diffusion of the interstitial O along the coincidence interface of Pnma NiSi(010) with two sheets of graphene (matched at 4:21 surface cells, rotated by 12.6°, graphene strained by 2.4% and 1%) was studied in RPBE+D4 (remark: the same calculation in r2SCAN missed its lab check; an idealized interface; some host atoms leave their sites in the lowest form), where its migration barrier along the easiest direction, referenced to bulk equals 1.58 eV and its migration barrier in the easiest direction minus the bulk's, plus the segregation energy equals -2.21 eV.

The recoil ejection of CuN from the surface of N/Cu(111) at a coverage of 6.1 atoms/nm² (kick along the outward normal to the group CuN as a whole with ligands that it shared with its neighbours, which has 5 Cu-Cu, 1 Cu-N and 3 N-Cu bonds to the surface and whose Cu is outermost, 0.66 nm² cell at 0 K) was studied in RPBE on r²SCAN geometries (remark: the same calculation in r2SCAN missed its lab check on differences between elements' cohesive energies), where its energy required to fully detach neutral CuN without re-optimisation of either fragment equals 5.66 eV.